First-principles data

crystal; space group; system; method; remark; result
tetragonal CrO2(101) on rutile RuO2(101); -; -; r2SCAN+rVV10; -; "interfacial work of separation 3.46 J/m2; minimum interfacial distance 1.93 Å; junction contact potential 0.479 eV"
ZrW2AlC2; P6_3/mmc; -; r2SCAN; -; volume per atom 13.1 Å³ per atom
cubic CoSi2(111) on monoclinic HfO2(10-1); -; -; r2SCAN+rVV10; -; "minimum interfacial distance 1.69 Å; interface dipole potential 1.52 eV"
W2Ni3P; P6_3/mmc; partner: Zn(0001); r2SCAN+rVV10; -; work of adhesion to Zn(0001) (r2SCAN+rVV10) 3.41 J/m2
cubic NaBr(100) on tetragonal MgSiAs2(110), coincidence cell 3; -; -; r2SCAN+rVV10; -; "interfacial work of separation 0.317 J/m2; minimum interfacial distance 2.71 Å; interface dipole potential -0.929 eV"
Hf2NiRu; Fm-3m; -; r2SCAN; -; "ρ_calc 13.01 g/cm³; cohesion energy 6.49 eV atom⁻¹; DOS at the Fermi level 0.587 per eV per atom"
Pm-3m CsBr(110) on Pm-3m BaSnO3(100); -; -; r2SCAN+rVV10 with HSE06 band edges; -; "barrier height for holes going from the film to the substrate -0.308 eV; barrier height for electrons going from the substrate to the film 2.67 eV"
zinc-blende BeTe(110) on cubic Mg3NF3(100); -; -; r2SCAN+rVV10; -; "interfacial work of separation 0.504 J/m2; minimum interfacial distance 1.59 Å; interface dipole potential 1.56 eV"
rock-salt MgO(100) on top of cubic InSb(100); -; -; r2SCAN+rVV10 with HSE06 band edges; -; "barrier height for holes going from the film to the substrate -3.26 eV; barrier height for electrons going from the substrate to the film 3.34 eV"
film of cubic RuAl(100) on cubic CdS(100), coincidence cell 2; -; -; r2SCAN+rVV10 with HSE06 band edges; this method failed a lab check: a barrier's change between two metals on one substrate; "electron injection barrier 0.572 eV; hole injection barrier 1.54 eV"
R-3m CuAlO2(01-12) on R-3m Cs2O(10-14); -; -; r2SCAN+rVV10 with HSE06 band edges; -; "barrier height for holes going from the film to the substrate -0.507 eV; barrier height for electrons going from the substrate to the film 0.723 eV"
cubic Si(111) on sillenite Bi12SiO20(110); -; -; r2SCAN+rVV10; -; minimum interfacial distance 1.65 Å